When NaSbSe₂ (P1̄, #2) is calculated with r2SCANh, the calculated minimum direct band gap is 1.70 eV and the volumetric mass density is 4.71 g/cm³. Measurements on NaSbSe2 (Fm-3m) find a band gap of 1.3 eV (298 K, approximate). Measurements on NaSbSe2 (β, NaCl type, high-temperature modification, Fm-3m) find a density of 4.68 g/cm³ (directly measured, not X-ray density).